First-principles data

Crystal  Symmetry  System  Method  Remark  Result
tetragonal Ca2CuO2Br2  I4/mmm, no. 139  at 300 K  r2SCAN+rVV10  -  lattice thermal conductivity within one 100 nm grain (a) 3.6 W/(m K); lattice thermal conductivity within one 100 nm grain (b) 3.6 W/(m K); lattice thermal conductivity within one 100 nm grain (c) 0.54 W/(m K)
orthorhombic SrAu2GeS4  I222, no. 23  -  r2SCAN+rVV10 and r2SCAN  -  strongest infrared line 366 cm-1; strongest infrared line's intensity 304 km/mol; total infrared intensity 1528 km/mol; highest polar longitudinal frequency 388 cm-1
orthorhombic NbN2F5  Imm2, no. 44  -  r2SCAN+rVV10  -  vibrational free energy (50 K) 64 meV/atom; vibrational free energy (100 K) 59 meV/atom; vibrational free energy (200 K) 41 meV/atom; vibrational free energy (298 K) 14 meV/atom; vibrational free energy (600 K) -108 meV/atom; vibrational free energy (1000 K) -323 meV/atom
rhombohedral RbBe2(BO3)F2  R32, no. 155  -  r²SCAN  -  elastic constant (C11) 226 GPa; elastic constant (C12) 62.7 GPa; elastic constant (C13) 22.7 GPa; elastic constant (C33) 35.0 GPa; elastic constant (C44) 21.8 GPa; elastic constant (C14) 9.2 GPa
Ce4N2Se3  C2/c  at 600 K  r²SCAN  -  lattice thermal conductivity within one 100 nm grain (a) 0.90 W/(m K); lattice thermal conductivity within one 100 nm grain (b) 1.1 W/(m K); lattice thermal conductivity within one 100 nm grain (c) 0.94 W/(m K)
SrSe3  P-421m  -  r2SCAN and r2SCAN+rVV10  -  largest Pockels coefficient 1.69 pm/V; largest n3r 38.6 pm/V; largest n3r over the permittivity along the field 2.67 pm/V
MgSnAsP  Cc  -  r2SCAN+rVV10 and r2SCAN  signs depend on the cell's orientation  piezoelectric stress coefficient (e31) -0.10 C/m²; piezoelectric stress coefficient (e32) 0.10 C/m²; piezoelectric stress coefficient (e33) 0.00 C/m²; piezoelectric stress coefficient (e35) 0.02 C/m²
RhSbS  P213  -  HSE06  -  electronic permittivity 15.6; refractive index 3.95; birefringence 0.000; reflectance below the gap 0.355; electronic polarisability 11.1 Å³ per formula unit
Cu2SiS3  Cmc21  -  r²SCAN  signs depend on the cell's orientation  second-harmonic coefficient (d31) -8.63 pm/V; second-harmonic coefficient (d33) -1.11 pm/V; second-harmonic coefficient (d32) -0.63 pm/V
monoclinic CdSbP  C2, no. 5  -  r2SCAN and r2SCAN+rVV10  signs depend on the cell's orientation  electrons' part of the Pockels coefficient (r32) -0.14 pm/V; electrons' part of the Pockels coefficient (r52) 0.49 pm/V; electrons' part of the Pockels coefficient (r22) -0.65 pm/V; electrons' part of the Pockels coefficient (r61) 1.07 pm/V; electrons' part of the Pockels coefficient (r41) 0.65 pm/V; electrons' part of the Pockels coefficient (r63) 0.53 pm/V
AuAl5Te8  P-42m  -  r2SCAN+rVV10 and r2SCAN  -  electron Frohlich coupling 0.415; electron polaron binding 12 meV; electron polaron mass 0.39 m_e; hole Frohlich coupling 0.710; hole polaron binding 19 meV; hole polaron mass 0.94 m_e
rhombohedral Ba4PtO6  R-3c, no. 167  -  r²SCAN  -  formation energy -2.37 eV/atom
SrIr2P2  P3221  at 600 K  r²SCAN  -  median free path (heat carriers) 29 nm; median speed (heat carriers) 2.3 km/s; median lifetime (heat carriers) 12 ps
orthorhombic SrCaMgSbAs  Cmc21, no. 36  -  r2SCAN and r2SCAN+rVV10  -  largest Pockels coefficient 2.06 pm/V; largest n3r 48.6 pm/V; largest n3r over the permittivity along the field 3.08 pm/V
Sc2CrTeO8  Cmmm  -  HSE06  -  electronic permittivity 4.85; refractive index 2.20; birefringence 0.458; reflectance below the gap 0.141; electronic polarisability 18.1 Å³ per formula unit
rhombohedral TmAl3(BO3)4  R32, no. 155  at 600 K  r²SCAN  -  median free path (heat carriers) 7.0 nm; median speed (heat carriers) 3.1 km/s; median lifetime (heat carriers) 2.0 ps
KBr  Pm-3m  -  r2SCAN+rVV10  -  isochoric specific heat at 298 K 0.412 J/(g K)
monoclinic Sr2(CN2)Cl2  C2/m, no. 12  conduction electrons  HSE06 + SOC  -  Seebeck coefficient at 600 K (doping 1e+18 per cm³) -492 μV/K; Seebeck coefficient at 600 K (doping 1e+19 per cm³) -296 μV/K; Seebeck coefficient at 600 K (doping 1e+20 per cm³) -124 μV/K; Seebeck coefficient at 600 K (doping 1e+21 per cm³) -65 μV/K
Mg5ZnN4  Pmmn  at 600 K  r²SCAN  -  lattice thermal conductivity 3.6 W/(m K); isotopically pure lattice thermal conductivity 3.7 W/(m K); lattice thermal conductivity in 100 nm grains 2.9 W/(m K); lattice thermal diffusivity 1.1 mm²/s; isochoric heat capacity 3.17 MJ/(m³ K); heat capacity weighted anharmonic linewidth percent of frequency 5.3
hexagonal YCo(CN)6  P63/mmc, no. 194  -  r²SCAN  -  strongest Raman line 2265 cm-1; strongest Raman line percent of area 27; strongest Raman line efficiency 170 ×10⁻⁹ per cm per sr; total Raman efficiency 630 ×10⁻⁹ per cm per sr; mean electronic permittivity 2.36
orthorhombic Ba2ZnF6  Cmce, no. 64  -  HSE06  -  electronic permittivity 2.43; refractive index 1.56; birefringence 0.001; reflectance below the gap 0.048; electronic polarisability 10.4 Å³ per formula unit
orthorhombic Rb2Pd3S4  Fddd, no. 70  -  r²SCAN  -  vibrational free energy (50 K) 31 meV/atom; vibrational free energy (100 K) 26 meV/atom; vibrational free energy (200 K) 4 meV/atom; vibrational free energy (298 K) -29 meV/atom; vibrational free energy (600 K) -171 meV/atom; vibrational free energy (1000 K) -419 meV/atom
monoclinic BaZrGe2O7  C2, no. 5  -  r²SCAN  -  elastic constant (C44) 77.7 GPa; elastic constant (C55) 72.3 GPa; elastic constant (C66) 41.8 GPa; elastic constant (C15) -1.3 GPa; elastic constant (C25) 37.2 GPa; elastic constant (C35) 18.5 GPa
trigonal Mg4CdTe5  P3m1, no. 156  at 300 K  r2SCAN+rVV10  -  lattice thermal conductivity within one 100 nm grain (a) 3.8 W/(m K); lattice thermal conductivity within one 100 nm grain (b) 3.8 W/(m K); lattice thermal conductivity within one 100 nm grain (c) 1.5 W/(m K)